According to r2SCAN, RbTlZn2Sb2 in P-3m1 has a bulk modulus B0 of 31 GPa.
According to PET-OMat-S (machine-learned potential), ordered Hf2Fe2AuRhAl0.5In1.5 in Fmm2 has a bulk modulus B0 of 142 GPa.
According to PET-OMat-S (machine-learned potential), PtCu6 in R-3 has a bulk modulus B0 of 157 GPa.
At the HISS level, Rb3MnCl5 in I4/mcm shows a bulk modulus B0 of 13 GPa.
According to SevenNet-l3i5 (machine-learned potential), Y2PbC in P63/mmc (constrained to the Y2SnC lattice) has a bulk modulus B0 of 88 GPa.
At the PBEsol level, MoVSi in Pnma shows a bulk modulus B0 of 231 GPa.
According to PET-OMat-S (machine-learned potential), Au6NiBi in P4/mmm (constrained to the Pd6NiBi lattice) has a bulk modulus B0 of 253 GPa.
At the MACE-MPA-0 (machine-learned potential) level, Sn5Ge3Pb4 in P3m1 shows a bulk modulus B0 of 36 GPa.